Q: What does r²SCAN+SOC give for the (010) surface of TiAlNb2C4 (space group C2/m) (4.6 Å film)?
A: The electron work function is 4.3 eV.

Task: estimate the r²SCAN+D3(BJ)-ATM+SOC result for the (100) surface of PtRuTa2 (space group No. 139) (film thickness 4.0 Å).
Answer: electron work function 4.4 eV

Task: estimate the optB88-vdW result for the (0001) surface of NbMo3 (space group R-3m) (3.7 Å film).
Answer: electron work function 4.1 eV

Task: estimate the optB88-vdW result for the (110) surface of AlZn4Pd5 (space group No. 123) (film thickness 4.4 Å).
Answer: electron work function 4.4 eV

Task: estimate the PBEsol result for the (010) surface of PtNa2S2 (space group No. 71) (film thickness 9.9 Å).
Answer: electron work function 4.6 eV

Q: What does HSE06 give for the (110) surface of Al5Y4La (space group No. 123) (film thickness 10.2 Å)?
A: The electron work function is 3.1 eV.

Q: What does HSE06 give for the (100) surface of Ni2Hf2Mg (space group No. 127) (film thickness 7.2 Å)?
A: The electron work function is 4.0 eV.

Task: estimate the r²SCAN+SOC result for the (110) surface of SrCa2Au3 (space group P4/mmm) (5.1 Å film).
Answer: electron work function 2.5 eV

Q: What does PBEsol give for the (111) surface of Fe3As (space group No. 221) (film thickness 8.3 Å)?
A: The electron work function is 4.6 eV.

Q: What does r²SCAN give for the (001) surface of IrNb (space group No. 51) (film thickness 4.8 Å)?
A: The electron work function is 4.3 eV.

Task: estimate the r²SCAN result for the (10-10) surface of Ca2Pd4InSn (space group P-3m1) (7.9 Å film).
Answer: electron work function 3.4 eV

Task: estimate the HSE06 result for a (10-10)-oriented slab of AlSr (~12 Å thick, outermost Al replaced by Ga).
Answer: electron work function 2.7 eV

Q: What does PBEsol give for a neutral Te vacancy (next to 1 Pt and 2 V) in a sheet of V2PtTe6 (27-atom host supercell)?
A: The electron work function is 4.7 eV.

Q: What does PBEsol+SOC give for a (0001)-oriented slab of Y2Mg4Ca3 (roughly 10 angstroms thick, using the ordered phase's crystallographic axes, outermost calcium atoms replaced by barium)?
A: The electron work function is 1.9 eV.

Q: What does PBEsol give for the (110) surface of PtCoIr2 (space group No. 99) (film thickness 7.6 Å)?
A: The electron work function is 5.5 eV.

Task: estimate the PBEsol result for a (110)-oriented slab of ScLa4 (approx. thickness: 8 Å, orientation: {100} (parent cubic basis), substitution: Gd for outermost La).
Answer: electron work function 3.1 eV